tetragonal Sr4Al2TaNbO12 (I4/mmm) was studied in r2SCAN meta-GGA, where its volume equals 12.1 Å³ per atom.
Within DFT (PBE), the (10-10) face of hexagonal GaP (9.9 Å thin film) (remark: doubtful: it includes the strain energy of another functional's geometry) is found to have a surface energy γ of 0.63 J m-2. Measurements on GaP (zinc-blende, F-43m) find a surface energy of 1.9 J/m² ((110) face).